compound & symmetry & system & functional & remark & Tr(Δρ$_{0}$)/(3c) (c → 0) [μΩ cm per at.%] \\
\hline
Al6Re & Cmcm & interstitial N next to a vacancy of Re & RPBE + defect scattering theory & not checked against measurements; only the initial slope, as a whole at.% may add far less; another form has nearly the same energy & 151 \\